{"formula": "SnGeSeTe", "sg": "P4/mmm", "xc": "DFT (PBEsol)", "formation energy [eV per atom]": -0.2}
{"formula": "PtSnSSe3", "sg": "P3m1", "xc": "r2SCAN+rVV10", "remark": "doubtful: it includes the strain energy of another functional's geometry", "formation energy [eV per atom]": -0.5}
{"formula": "Al5PAs4", "sg": "I-4m2", "xc": "LAK", "formation energy [eV per atom]": -0.6}
{"formula": "BaCaRu2O6", "sg": "I-42m", "xc": "SCAN", "remark": "doubtful: it includes the strain energy of another functional's geometry", "formation energy [eV per atom]": -2.0}
{"formula": "K2Sr2Si2O7", "sg": "P-3", "xc": "DFT (PBE)", "formation energy [eV per atom]": -2.5}
{"formula": "CuH4BiO4", "sg": "P2/m", "xc": "MACE-MPA-0 (machine-learned potential)", "remark": "doubtful: it includes the strain energy of another functional's geometry", "formation energy [eV per atom]": -1.0}
{"formula": "SnHfS4", "sg": "P-4m2", "xc": "PET-OMat-S (machine-learned potential)", "formation energy [eV per atom]": -0.7}
{"formula": "AlIn3SbAs3", "sg": "Pmm2", "xc": "PET-MAD-S 1.6 (machine-learned potential)", "formation energy [eV per atom]": -0.4}
{"formula": "W2MoReSe8", "sg": "P3m1", "xc": "PBE+D3(BJ)", "formation energy [eV per atom]": -0.5}
{"formula": "Ge5C7", "sg": "P3m1", "xc": "PET-OMAD-S (machine-learned potential)", "formation energy [eV per atom]": 0.7}
{"formula": "W2SSe3", "case": "sheet", "xc": "DFT (PBE)", "formation energy [eV per atom]": -0.6}
{"formula": "InScYN3", "sg": "P-3m1", "case": "ordered P-3m1 structure with 0% unlike-atom pairs", "xc": "PET-OMAD-S (machine-learned potential)", "formation energy [eV per atom]": -1.2}
{"formula": "Zn3Pt3Sb2", "sg": "Pmm2", "xc": "PET-OMat-S (machine-learned potential)", "formation energy [eV per atom]": -0.2}
{"formula": "Pb2Ni8Sb", "sg": "P4/mmm", "xc": "DFT (PBE)", "formation energy [eV per atom]": 0.1}
{"formula": "rutile hafnia", "xc": "SevenNet-l3i5 (machine-learned potential)", "formation energy [eV per atom]": -3.5, "experiment": "HfO2 (phase not stated): formation enthalpy = -1113 kJ/mol, or -3.8458 eV/atom (298 K)"}
{"formula": "Hf2CN", "sg": "Pm", "xc": "optB88-vdW", "remark": "doubtful: it includes the strain energy of another functional's geometry", "formation energy [eV per atom]": -1.7}
{"formula": "ZrSSe", "case": "nanosheet", "xc": "PET-MAD-S 1.6 (machine-learned potential)", "formation energy [eV per atom]": -1.7}
{"formula": "Al4Se3S", "sg": "P3m1", "xc": "r2SCAN+D4", "remark": "doubtful: it includes the strain energy of another functional's geometry", "formation energy [eV per atom]": -0.9}
{"formula": "Hg2MgZnS4", "sg": "P3m1", "case": "P3m1 order with 30% unlike pairs", "xc": "PET-MAD-S 1.6+D3(BJ) (machine-learned potential)", "formation energy [eV per atom]": -0.8}
{"formula": "KCs4F5", "sg": "C2/m", "xc": "DFT (PBE)", "formation energy [eV per atom]": -2.6}
{"formula": "TiHfSi4", "sg": "Amm2", "xc": "PW91", "remark": "doubtful: it includes the strain energy of another functional's geometry", "formation energy [eV per atom]": -0.5}
{"formula": "AuNa2", "sg": "I4/mcm", "xc": "r2SCAN meta-GGA", "formation energy [eV per atom]": -0.3}
{"formula": "SiSn", "sg": "Fm-3m", "xc": "DFT (PBE)", "remark": "doubtful: it includes the strain energy of another functional's geometry", "formation energy [eV per atom]": 0.4}
{"formula": "CSi9", "sg": "R3m", "xc": "DFT (PBE)", "formation energy [eV per atom]": 0.2}